Computed values

At the PBEsol on r2SCAN+rVV10 geometries level, a Pca2_1 HfO2 (111) slab in vacuum (5 cation layers) (polar axis c, with 4 H2O taken up on each face and 1 × (H⁺ taken off on the positive face and H⁺ added on the negative face) per 45 Å² cell) (remark: not checked against measurements) shows a surface energy (mean of both faces, relative to the crystal and free H2O at 0 K) of -0.41 J/m2, an energy above the monoclinic bulk (space group P21/c), with H2O referenced to the free molecule at 0 K of -56.0 meV per cation, an E(parent bulk) − E(monoclinic P21/c bulk) of 60.0 meV per cation and a total adsorption energy E_ads of H2O per cell, referenced to the clean film (negative = exothermic) of -10.294 eV.
According to LDA on r2SCAN+rVV10 geometries, a Pca2_1 ZrO2 (110) slab in vacuum (8 cation layers) (polar axis c, with 3 HCl taken up on each face per 37 Å² cell) (remark: not checked against measurements) has a surface energy (mean of both faces, relative to the crystal and free HCl at 0 K) of -0.70 J/m2, an energy above the monoclinic bulk (space group P21/c), with HCl referenced to the free molecule at 0 K of -162.1 meV per cation, an E(parent bulk) − E(monoclinic P21/c bulk) of 40.1 meV per cation and a reaction energy per HCl taken up by the bare film (negative if exothermic) of -1.871 eV.
According to one-shot HSE06 on r2SCAN+rVV10 orbitals and geometries, an isolated slab of 4 cation layers cleaved from bulk rutile GeO2 (P42/mnm) along the (100) plane (bare) (remark: not checked against measurements) has a surface energy (mean of both faces) of 1.04 J/m2 and an energy with the rutile-structured bulk (P42/mnm) taken as zero of 412.1 meV per cation.
According to PBEsol on r2SCAN+rVV10 geometries, a free-standing (110) film of 4 cation layers cut from rutile (P42/mnm) TiO2 (in-plane lattice relaxed, with areas as cut, bare) (remark: not checked against measurements) has a surface energy (mean of both faces) of 0.51 J/m2 and a size of the vacuum-level shift from one face to the other of 0.00 eV.
According to LDA on r2SCAN+rVV10 geometries, an unsupported (100) nanosheet comprising 4 cationic layers of orthorhombic Pbcn-Hf0.5Zr0.5O2 (indexed on a 4.9 × 5.7 × 5.2 Å cell, Hf and Zr in alternate planes, bare) (remark: not checked against measurements) has a surface energy (mean of both faces) of 2.06 J/m2, a ΔE_tot w.r.t. the bulk P21/c phase of 1145.7 meV per cation, an E(parent bulk) − E(monoclinic P21/c bulk) of 194.4 meV per cation and a size of the vacuum-level shift from one face to the other of 0.00 eV.
At the LDA on r2SCAN+rVV10 geometries level, a substrate-free film of 8 cation planes cut parallel to (100) from a halite-type MgO crystal (Fm-3m) (2×2 cell, with 2 NH3 taken up on each face per 35 Å² cell) (remark: not checked against measurements) shows a surface energy (mean of both faces, relative to the crystal and free NH3 at 0 K) of 0.52 J/m2, an energy relative to the bulk rock salt (Fm-3m) phase and free NH3 at 0 K of 70.4 meV per cation and a reaction energy per NH3 taken up by the bare film (negative if exothermic) of -0.743 eV.
At the rev-vdW-DF2 level, the (213) surface of diplatinum silicide (space group I4/mmm) (outer planes as cut: Si/Pt/Pt/Si at depths of 0.0/0.3/1.0/1.3 Å, axes: 4.0 × 4.0 × 6.0 Å) (remark: not checked against measurements) shows a surface energy (at mid-range chemical potentials) of 1.76 J/m2, a surface energy (Si-poor limit) of 1.92 J/m2 and a surface energy (Si-rich limit) of 1.59 J/m2.
At the rev-vdW-DF2 level, the (111) surface of zirconium disilicide (space group Cmcm) (outer planes as cut: Zr/Si/Si2/Si at depths of 0.0/0.1/0.9/1.7 Å, axes: 3.7 × 14.8 × 3.7 Å) (remark: not checked against measurements) shows a surface energy of 1.87 J/m2.
According to RPBE//rev-vdW-DF2, the (211) surface of cobalt disilicide (space group Fm-3m) (remark: not checked against measurements) has a surface energy of 1.70 J/m2.
At the RPBE//rev-vdW-DF2 level, the (100) surface of NiSi2 (space group Fm-3m) (outer planes as cut: Si2/Ni/Si2/Ni at depths of 0.0/1.4/2.7/4.1 Å) (remark: not checked against measurements) shows a surface energy (at mid-range chemical potentials) of 1.32 J/m2.
According to PBEsol on r2SCAN+rVV10 geometries, the 11-cation-layer free-standing (11-20) slab of hexagonal wurtzite ZnO (P63mc) (bare) (remark: not checked against measurements) has a surface energy (mean of both faces) of 1.05 J/m2, an E_rel (ref. bulk WZ, P63mc) of 172.8 meV per cation and a size of the vacuum-level shift from one face to the other of 0.00 eV.
At the one-shot HSE06 on r2SCAN+rVV10 orbitals and geometries level, a free-standing (0001) film of 8 cation layers cut from α (corundum, R-3c) Al2O3 (indexed on a 4.8 × 4.8 × 13.0 Å cell, at +2% biaxial strain, bare) (remark: not checked against measurements) shows a surface energy (mean of both faces, relative to the equally strained crystal) of 1.50 J/m2, an energy relative to the bulk α (corundum, R-3c) phase without strain of 267.0 meV per cation and an energy of the equally strained crystal that it was cut from relative to the bulk α (corundum, R-3c) phase without strain of 28.5 meV per cation.
According to r2SCAN on r2SCAN+rVV10 geometries, a free-standing (01-11) film of 2 cation layers cut from hexagonal (P-3m1) La2O3 (indexed on a 3.9 × 3.9 × 6.1 Å cell, bare) (remark: not checked against measurements) has a surface energy (mean of both faces) of 0.72 J/m2, an energy relative to the bulk hexagonal (P-3m1) phase of 617.7 meV per cation and a size of the vacuum-level shift from one face to the other of 0.00 eV.
At the optB88-vdW//rev-vdW-DF2 level, the (10-12) surface of Al3Ni2 (space group P-3m1) (outer planes as cut: Al/AlNi/AlNi/Al at depths of 0.0/0.7/1.3/2.0 Å, axes: 4.0 × 4.0 × 4.9 Å) (remark: not checked against measurements) shows a surface energy (at mid-range chemical potentials) of 1.90 J/m2.
At the r2SCAN+rVV10 level, a free-standing (11-20) film of 10 cation layers cut from wurtzite (P63mc) AlN (at +2% biaxial strain, bare) (remark: not checked against measurements) shows a surface energy (mean of both faces, relative to the equally strained crystal) of 2.59 J/m2, an energy relative to the bulk wurtzite (P63mc) phase without strain of 471.3 meV per cation, an energy of the equally strained crystal that it was cut from relative to the bulk wurtzite (P63mc) phase without strain of 22.2 meV per cation and a size of the vacuum-level shift from one face to the other of 0.00 eV.
According to RPBE//rev-vdW-DF2, the (001) surface of copper dialuminide (space group I4/mcm) (outer planes as cut: Al4/Cu2/Al4/Cu2 at depths of 0.0/1.2/2.4/3.7 Å, axes: 6.0 × 6.0 × 4.9 Å) (remark: not checked against measurements) has a surface energy (at mid-range chemical potentials) of 0.86 J/m2.
At the LDA on r2SCAN+rVV10 geometries level, a free-standing (100) film of 7 cation layers cut from body-centred tetragonal (P42/mnm) GaN (indexed on a 5.5 × 5.5 × 3.2 Å cell, bare) (remark: not checked against measurements) shows a surface energy (mean of both faces) of 1.32 J/m2, an E_rel (ref. bulk WZ, P63mc) of 330.8 meV per cation, an energy of the crystal that it was cut from relative to the bulk wurtzite (P63mc) phase of 124.9 meV per cation and a size of the vacuum-level shift from one face to the other of 0.00 eV.
According to optB88-vdW//rev-vdW-DF2, the (101) surface of dinickel silicide (space group Pnma) (outer planes as cut: Si/Ni/Ni/Ni at depths of 0.0/0.3/0.6/0.7 Å, axes: 5.0 × 3.7 × 7.0 Å) (remark: not checked against measurements) has a surface energy of 1.88 J/m2.
At the r2SCAN+rVV10//rev-vdW-DF2 level, the (101) surface of platinum monosilicide (space group Pnma) (outer planes as cut: Si/Si/Pt/Pt at depths of 0.0/0.7/0.8/0.9 Å, axes: 5.7 × 3.6 × 6.0 Å) (remark: not checked against measurements) shows a surface energy of 1.75 J/m2.